InMnVF6 in P312, (11-20) surface, 5.5 Å film; r2SCAN; ionization potential (IP): 5.2 eV
pyrite-type PbO2 in Pa-3, Mn substituting for Pb, 1 in 8; HSE06; calculated largest spacing between adjacent energy levels near the Fermi level: 0.510 eV; calculated occupied-unoccupied gap: 0.510 eV; net μ_spin per cell: 3 μB; largest atomic spin magnetic moment: 2.919 μB [lab value: undoped PbO2 (β, P42/mnm): optical gap = 1.7 eV]
Sc3NiGa3Ge2 in P-62m, (10-10) surface, 22.9 Å film; HSE06 (remark: doubtful: it includes the strain energy of another functional's geometry); surface formation energy: 1.0 J/m2
InCrS3 in Cmc21, sheet, 2 layers; HSE06; CBM depth below vacuum: 4.7 eV
Mg2LaAs2 in P-3m1, (10-11) surface, 10.0 Å film; MS0 (remark: doubtful: it includes the strain energy of another functional's geometry); surface formation energy: 1.0 J/m2
tetragonal CsPb2F5 in I4/mmm, no. 139; LDA; directional harmonic mean hole mass ⟨1/m_h*⟩⁻¹: 0.790 m_0
HfTaCN in R-3m, (11-20) surface, 7.9 Å film; r2SCAN; surface formation energy: 3.2 J/m2
WMoS4 in Cmm2, sheet, 2 layers; BEEF-vdW; ionization potential (IP): 5.8 eV